Computed values

Formula  Space group  Case  Functional  Remark  Result
β-Si₃N₄  -  P substitutional on N, 6h N site, charge +1, 1 unpaired electron, no free-carrier scattering, 1e20 defects/cm³  PBEsol (partly with r²SCAN force constants) + T-matrix and Boltzmann transport  the same calculation in r2SCAN missed its lab check on dopants that give free carriers; the defect's scattering is probably a little low; leaves out scattering by the defect's spin or reorientation; this method makes the pure crystal's conductivity far too high; rough, as an atom is too loosely held to be harmonic  in-plane (⊥ c) lattice thermal conductivity at room temperature 48.8 W m⁻¹ K⁻¹; c-axis lattice thermal conductivity κL at room temperature 91.4 W m⁻¹ K⁻¹
rutile SnO₂  -  Zr substitutional on Sn, defect conc. 1E20/cm³, charge 0  r²SCAN + T-matrix and Boltzmann transport  this method missed its lab check  in-plane (⊥ c) lattice thermal conductivity at room temperature 37.8 W m⁻¹ K⁻¹; c-axis lattice thermal conductivity κL at room temperature 55.5 W m⁻¹ K⁻¹
rock-salt MgO  -  Br substitutional on O, defect charge +1, concentration 1e20 cm⁻³, carrier-phonon scattering not included  HSE06 (partly with r²SCAN force constants) + T-matrix and Boltzmann transport  the same calculation in r2SCAN missed its lab check on dopants that give free carriers; the defect's scattering is probably a little low  κL (300 K, boundary MFP 20 nm) 15.2 W m⁻¹ K⁻¹; κL (300 K, boundary MFP 100 nm) 22.8 W m⁻¹ K⁻¹; κL (300 K, boundary MFP 1000 nm) 30.5 W m⁻¹ K⁻¹
wurtzite AlN  -  Se substitutional on N, -1 charge state, excluding phonon scattering by free carriers, isotropic average  PBEsol (partly with r²SCAN force constants) + T-matrix and Boltzmann transport  the same calculation in r2SCAN missed its lab check on dopants that give free carriers; the defect's scattering is probably a little low  phononic thermal conductivity at room temperature with 1 × 10¹⁷ defects per cubic centimeter 311 W m⁻¹ K⁻¹; κ_lat(300 K) at a defect concentration of 1×10¹⁸ cm⁻³ 298 W m⁻¹ K⁻¹; phononic thermal conductivity at room temperature with 1 × 10¹⁹ defects per cubic centimetre 229 W m⁻¹ K⁻¹; lattice contribution to the thermal conductivity at room temperature with 1 × 10²⁰ defects per cm³ 103 W m⁻¹ K⁻¹; lattice thermal conductivity κL (300 K, 1e21 defects/cm³) 32.7 W m⁻¹ K⁻¹
GaInZnO₄  R3m, no. 160  Ca substitutional on In, ordered approximant, 1e20 defects/cc, each with charge -1, excl. free-carrier scattering, directional avg.  r²SCAN + T-matrix and Boltzmann transport  this method missed its lab check on dopants that give free carriers; the defect's scattering is probably a little low; the real, disordered material conducts heat much less well  κL (300 K, boundary MFP 20 nm) 5.44 W m⁻¹ K⁻¹; κL (300 K, boundary MFP 100 nm) 9.63 W m⁻¹ K⁻¹; κL (300 K, boundary MFP 1000 nm) 16.3 W m⁻¹ K⁻¹
diamond cubic Si  -  substitutional Sn, defect conc. 1E20/cm³, charge 0  HSE06 (partly with r²SCAN force constants) + T-matrix and Boltzmann transport  the same calculation in r2SCAN missed its lab check  κL (300 K, boundary MFP 20 nm) 13.9 W m⁻¹ K⁻¹; κL (300 K, boundary MFP 100 nm) 27.2 W m⁻¹ K⁻¹; κL (300 K, boundary MFP 1000 nm) 41.9 W m⁻¹ K⁻¹
zinc-blende GaP  -  Mg substitutional on Ga, defect charge -1, concentration 1e20 cm⁻³, carrier-phonon scattering not included  r²SCAN + T-matrix and Boltzmann transport  this method missed its lab check on dopants that give free carriers; the defect's scattering is probably a little low  κL (300 K, boundary MFP 20 nm) 7.02 W m⁻¹ K⁻¹; κL (300 K, boundary MFP 100 nm) 16.6 W m⁻¹ K⁻¹; κL (300 K, boundary MFP 1000 nm) 35.5 W m⁻¹ K⁻¹
β-Ga₂O₃  C2/m, no. 12  Sc substitutional on Ga, Ga(oct) site, charge state 0, [defect] = 1 × 10²⁰ cm⁻³, axes labelled so that b < c < a  HSE06 (partly with r²SCAN force constants) + T-matrix and Boltzmann transport  the same calculation in r2SCAN missed its lab check  a-axis phonon thermal conductivity at room temperature 12.0 W m⁻¹ K⁻¹; lattice thermal conductivity along the b axis at room temperature 19.3 W m⁻¹ K⁻¹; κ_lat normal to the ab plane at room temperature 16.1 W m⁻¹ K⁻¹
3C-SiC  F4̄3m, no. 216  Mn substitutional on C, 1 × 10²⁰ defects per cm³ in the +2 charge state, 3 unpaired spins each, manganese displaced to an interstitial-like position next to its vacated site, excluding scattering by free carriers  HSE06 (partly with r²SCAN force constants) + T-matrix and Boltzmann transport  the same calculation in r2SCAN missed its lab check on dopants that give free carriers; leaves out scattering by the defect's spin or reorientation; may not be converged in the phonon mesh; from a small supercell, whose images affect the defect strongly  κL (300 K, defect mass perturbation only) 289 W m⁻¹ K⁻¹
wurtzite BeO  P6₃mc, no. 186  vacant O lattice site, defect charge +2, concentration 1e20 cm⁻³, carrier-phonon scattering not included  HSE06 (partly with r²SCAN force constants) + T-matrix and Boltzmann transport  the same calculation in r2SCAN missed its lab check on dopants that give free carriers; the defect's scattering is probably a little low; a lower structure may have been missed; this charge state may not be the stable one  in-plane (⊥ c) lattice thermal conductivity at room temperature 167 W m⁻¹ K⁻¹; c-axis lattice thermal conductivity κL at room temperature 171 W m⁻¹ K⁻¹
BN  F4̄3m, no. 216  As substitutional on N, defect charge +2, concentration 1e20 cm⁻³, carrier-phonon scattering not included  r²SCAN + T-matrix and Boltzmann transport  this method missed its lab check on dopants that give free carriers; the defect's scattering is probably a little low; rough, as its electronic state depends on the k-points; the force constants are rough  κL (300 K, defect IFC perturbation only) 267 W m⁻¹ K⁻¹
zinc-blende Ge₀.₅Si₀.₅  F4̄3m, no. 216  Ca substitutional on Si, ordered supercell, defect charge -2, Ca displaced from the lattice site after relaxation, defect density 1e20 cm^-3, excluding scattering by free carriers  PBEsol (partly with r²SCAN force constants) + T-matrix and Boltzmann transport  the same calculation in r2SCAN missed its lab check on dopants that give free carriers; from a small supercell, whose images affect the defect strongly; the real, disordered material conducts heat much less well; rough, as an atom is too loosely held to be harmonic  κL (300 K, defect mass perturbation only) 105 W m⁻¹ K⁻¹; κL (300 K, defect IFC perturbation only) 29.8 W m⁻¹ K⁻¹
zinc-blende AlSb  -  Mg substitutional on Al, q = -1, without phonon-carrier scattering  HSE06 (partly with r²SCAN force constants) + T-matrix and Boltzmann transport  the same calculation in r2SCAN missed its lab check on dopants that give free carriers; the defect's scattering is probably a little low  phononic thermal conductivity at room temperature with 1 × 10¹⁷ defects per cubic centimeter 68.5 W m⁻¹ K⁻¹; κ_lat(300 K) at a defect concentration of 1×10¹⁸ cm⁻³ 67.7 W m⁻¹ K⁻¹; phononic thermal conductivity at room temperature with 1 × 10¹⁹ defects per cubic centimetre 60.9 W m⁻¹ K⁻¹; lattice contribution to the thermal conductivity at room temperature with 1 × 10²⁰ defects per cm³ 37.3 W m⁻¹ K⁻¹; lattice thermal conductivity κL (300 K, 1e21 defects/cm³) 14.8 W m⁻¹ K⁻¹
diamond-cubic Ge  Fd3̄m, no. 227  substitutional C, defect conc. 1E20/cm³, charge 0  HSE06 (partly with r²SCAN force constants) + T-matrix and Boltzmann transport  the same calculation in r2SCAN missed its lab check  κL (300 K, boundary MFP 20 nm) 7.21 W m⁻¹ K⁻¹; κL (300 K, boundary MFP 100 nm) 14.8 W m⁻¹ K⁻¹; κL (300 K, boundary MFP 1000 nm) 27.8 W m⁻¹ K⁻¹
baddeleyite-type HfO₂  -  H interstitial, direction-averaged, q = +1, n_def = 1e20 cm⁻³, carrier-phonon scattering not included  r²SCAN + T-matrix and Boltzmann transport  this method missed its lab check on dopants that give free carriers; the defect's scattering is probably a little low; the host's anharmonic force constants fit less well than usual  κL (300 K, boundary MFP 20 nm) 5.18 W m⁻¹ K⁻¹; κL (300 K, boundary MFP 100 nm) 8.06 W m⁻¹ K⁻¹; κL (300 K, boundary MFP 1000 nm) 11.2 W m⁻¹ K⁻¹
cubic diamond (C)  -  substitutional F, charge state -1, 2 unpaired electrons, free-carrier scattering neglected  r²SCAN + T-matrix and Boltzmann transport  this method missed its lab check on dopants that give free carriers; leaves out scattering by the defect's spin or reorientation  phononic thermal conductivity at room temperature with 1 × 10¹⁷ defects per cubic centimeter 2320 W m⁻¹ K⁻¹; κ_lat(300 K) at a defect concentration of 1×10¹⁸ cm⁻³ 2200 W m⁻¹ K⁻¹; phononic thermal conductivity at room temperature with 1 × 10¹⁹ defects per cubic centimetre 1540 W m⁻¹ K⁻¹; lattice contribution to the thermal conductivity at room temperature with 1 × 10²⁰ defects per cm³ 602 W m⁻¹ K⁻¹; lattice thermal conductivity κL (300 K, 1e21 defects/cm³) 208 W m⁻¹ K⁻¹
alpha-Al₂O₃  -  Ni interstitial, charge state +2, 2 unpaired electrons, free-carrier scattering neglected, directionally averaged  PBEsol (partly with r²SCAN force constants) + T-matrix and Boltzmann transport  the same calculation in r2SCAN missed its lab check on dopants that give free carriers; the defect's scattering is probably a little low; leaves out scattering by the defect's spin or reorientation  phononic thermal conductivity at room temperature with 1 × 10¹⁷ defects per cubic centimeter 36.4 W m⁻¹ K⁻¹; κ_lat(300 K) at a defect concentration of 1×10¹⁸ cm⁻³ 36.3 W m⁻¹ K⁻¹; phononic thermal conductivity at room temperature with 1 × 10¹⁹ defects per cubic centimetre 35.2 W m⁻¹ K⁻¹; lattice contribution to the thermal conductivity at room temperature with 1 × 10²⁰ defects per cm³ 28.3 W m⁻¹ K⁻¹; lattice thermal conductivity κL (300 K, 1e21 defects/cm³) 15.0 W m⁻¹ K⁻¹
bixbyite In₂O₃  Ia3̄, no. 206  Si substitutional on In, In site with S₆ symmetry, charge state +1, free-carrier scattering neglected, defect concentration 1 × 10²⁰ cm⁻³  PBEsol (partly with r²SCAN force constants) + T-matrix and Boltzmann transport  the same calculation in r2SCAN missed its lab check on dopants that give free carriers; the defect's scattering is probably a little low  κL (300 K, defect IFC perturbation only) 12.1 W m⁻¹ K⁻¹
zinc-blende BP  -  Al interstitial, defect charge +3, concentration 1e20 cm⁻³, carrier-phonon scattering not included  PBEsol (partly with r²SCAN force constants) + T-matrix and Boltzmann transport  the same calculation in r2SCAN missed its lab check on dopants that give free carriers; from a small supercell, whose images affect the defect strongly  κL (300 K, boundary MFP 20 nm) 25.1 W m⁻¹ K⁻¹; κL (300 K, boundary MFP 100 nm) 57.1 W m⁻¹ K⁻¹; κL (300 K, boundary MFP 1000 nm) 123 W m⁻¹ K⁻¹
zinc-blende InAs  -  H interstitial, q = +1, without phonon-carrier scattering  HSE06 (partly with r²SCAN force constants) + T-matrix and Boltzmann transport  the same calculation in r2SCAN missed its lab check on dopants that give free carriers; the defect's scattering is probably a little low; rough, as an atom is too loosely held to be harmonic  phononic thermal conductivity at room temperature with 1 × 10¹⁷ defects per cubic centimeter 27.2 W m⁻¹ K⁻¹; κ_lat(300 K) at a defect concentration of 1×10¹⁸ cm⁻³ 26.6 W m⁻¹ K⁻¹; phononic thermal conductivity at room temperature with 1 × 10¹⁹ defects per cubic centimetre 22.6 W m⁻¹ K⁻¹; lattice contribution to the thermal conductivity at room temperature with 1 × 10²⁰ defects per cm³ 13.6 W m⁻¹ K⁻¹; lattice thermal conductivity κL (300 K, 1e21 defects/cm³) 5.94 W m⁻¹ K⁻¹
cubic BAs  -  P substitutional on As, defect conc. 1E20/cm³, charge 0  HSE06 (partly with r²SCAN force constants) + T-matrix and Boltzmann transport  the same calculation in r2SCAN missed its lab check  κL (300 K, defect mass perturbation only) 282 W m⁻¹ K⁻¹; κL (300 K, defect IFC perturbation only) 1080 W m⁻¹ K⁻¹
zinc-blende GaAs  F4̄3m, no. 216  Sn substitutional on Ga, q = +1, without phonon-carrier scattering  PBEsol (partly with r²SCAN force constants) + T-matrix and Boltzmann transport  the same calculation in r2SCAN missed its lab check on dopants that give free carriers; the defect's scattering is probably a little low  phononic thermal conductivity at room temperature with 1 × 10¹⁷ defects per cubic centimeter 35.9 W m⁻¹ K⁻¹; κ_lat(300 K) at a defect concentration of 1×10¹⁸ cm⁻³ 35.8 W m⁻¹ K⁻¹; phononic thermal conductivity at room temperature with 1 × 10¹⁹ defects per cubic centimetre 35.0 W m⁻¹ K⁻¹; lattice contribution to the thermal conductivity at room temperature with 1 × 10²⁰ defects per cm³ 29.5 W m⁻¹ K⁻¹; lattice thermal conductivity κL (300 K, 1e21 defects/cm³) 17.1 W m⁻¹ K⁻¹
zinc-blende InP  F4̄3m, no. 216  Sb substitutional on In, defect conc. 1E20/cm³, charge 0  HSE06 (partly with r²SCAN force constants) + T-matrix and Boltzmann transport  the same calculation in r2SCAN missed its lab check; from a small supercell, whose images affect the defect strongly; the force constants are rough  κL (300 K, boundary MFP 20 nm) 3.63 W m⁻¹ K⁻¹; κL (300 K, boundary MFP 100 nm) 7.30 W m⁻¹ K⁻¹; κL (300 K, boundary MFP 1000 nm) 12.0 W m⁻¹ K⁻¹
wurtzite GaN  -  Ir substitutional on Ga, direction-averaged, q = +2, n_def = 1e20 cm⁻³, carrier-phonon scattering not included  HSE06 (partly with r²SCAN force constants) + T-matrix and Boltzmann transport  the same calculation in r2SCAN missed its lab check on dopants that give free carriers; from a small supercell, whose images affect the defect strongly  κL (300 K, defect mass perturbation only) 113 W m⁻¹ K⁻¹